Calculated properties

ordered Zr0.5Ti0.5S2 [I-4m2, no. 119], (110)-plane biaxial strain: +1% | PBEsol | atomic volume 21.3 A^3/atom
ordered Hg0.5Cd0.5S0.5Te0.5 [P3m1, no. 156] | LDA | atomic volume 28.2 A^3/atom
PdAuSn8 [C222, no. 21], (010)-plane biaxial strain: +1.6% | rSCAN | atomic volume 25.2 A^3/atom
Fe4Co2PtNi [C2/m, no. 12], (001)-plane biaxial strain: +2% | EAM (force field) | atomic volume 11.8 A^3/atom